Q: What does DFT (r2SCAN) give for F6 Ga1 In2 in No. 12?
A: The modulus of the gallium nuclear quadrupole coupling e²Qq/h is 5.97 MHz and the highest ν<sub>NQR</sub>(Ga) is 3.33 MHz.

Q: What does DFT (r2SCAN) give for Cu3 F12 Na1 Rb4 in No. 139?
A: The modulus of the sodium nuclear quadrupole coupling e²Qq/h is 1.81 MHz and the highest ν<sub>NQR</sub>(Na) is 0.904 MHz.

Task: estimate the DFT (r2SCAN) result for Ce2 Ge2 In1 in No. 127.
Answer: modulus of the germanium nuclear quadrupole coupling e²Qq/h 54.4 MHz and highest ν<sub>NQR</sub>(Ge) 9.07 MHz

Task: estimate the DFT (r2SCAN) result for Ba3 Ir4 Zn4 in No. 217.
Answer: modulus of the zinc nuclear quadrupole coupling e²Qq/h 29.4 MHz and highest ν<sub>NQR</sub>(Zn) 8.82 MHz

Q: What does DFT (r2SCAN) give for B2 Nb2 Ti1 in No. 127?
A: The modulus of the niobium nuclear quadrupole coupling e²Qq/h is 43.5 MHz, the highest ν<sub>NQR</sub>(Nb) is 7.15 MHz and the EFG V<sub>zz</sub> (B) is 0.03 ×10²¹ V/m².

Task: estimate the DFT (r2SCAN) result for CaMgIn5 in P4/mmm.
Answer: modulus of the magnesium nuclear quadrupole coupling e²Qq/h 0.969 MHz and highest ν<sub>NQR</sub>(Mg) 0.291 MHz

Task: estimate the DFT (r2SCAN) result for Al3 Cr1 Zr2 in No. 194.
Answer: modulus of the chromium nuclear quadrupole coupling e²Qq/h 9.16 MHz, highest ν<sub>NQR</sub>(Cr) 4.58 MHz, EFG V<sub>zz</sub> (Al) -1.54 ×10²¹ V/m², EFG asymmetry parameter η at the Al site 0.07, modulus of the aluminum nuclear quadrupole coupling e²Qq/h 5.48 MHz and highest ν<sub>NQR</sub>(Al) 1.64 MHz

Q: What does DFT (r2SCAN) give for Cr1 Ti1 V4 in No. 123?
A: The modulus of the chromium nuclear quadrupole coupling e²Qq/h is 7.78 MHz and the highest ν<sub>NQR</sub>(Cr) is 3.89 MHz.

Q: What does r²SCAN+rVV10 give for Cl2 Cs1 K2 O1 Rb1 in No. 107?
A: The modulus of the rubidium nuclear quadrupole coupling e²Qq/h is 31.9 MHz, the highest ν<sub>NQR</sub>(Rb) is 15.9 MHz, the EFG V<sub>zz</sub> (K) is -9.51 ×10²¹ V/m², the EFG asymmetry parameter η at the K site is 0.16, the modulus of the potassium nuclear quadrupole coupling e²Qq/h is 13.9 MHz and the highest ν<sub>NQR</sub>(K) is 6.96 MHz.

Q: What does r²SCAN+U give for Ba1 Ca1 Cu1 F6 in No. 74?
A: The modulus of the calcium nuclear quadrupole coupling e²Qq/h is 3.38 MHz, the highest ν<sub>NQR</sub>(Ca) is 0.656 MHz, the EFG V<sub>zz</sub> (Cu) is -26.3 ×10²¹ V/m², the EFG asymmetry parameter η at the Cu site is 0.01, the modulus of the copper nuclear quadrupole coupling e²Qq/h is 140 MHz and the highest ν<sub>NQR</sub>(Cu) is 69.9 MHz.

Q: What does r²SCAN+rVV10 give for Ba3GdInS6 in R-3c?
A: The modulus of the gadolinium nuclear quadrupole coupling e²Qq/h is 426 MHz, the highest ν<sub>NQR</sub>(Gd) is 213 MHz, the EFG V<sub>zz</sub> (In) is -1.73 ×10²¹ V/m², the EFG asymmetry parameter η at the In site is 0.00, the modulus of the indium nuclear quadrupole coupling e²Qq/h is 32.4 MHz and the highest ν<sub>NQR</sub>(In) is 5.39 MHz.

Q: What does DFT (r2SCAN) give for strontium orthogermanate in No. 139?
A: The modulus of the germanium nuclear quadrupole coupling e²Qq/h is 35.6 MHz and the highest ν<sub>NQR</sub>(Ge) is 5.93 MHz.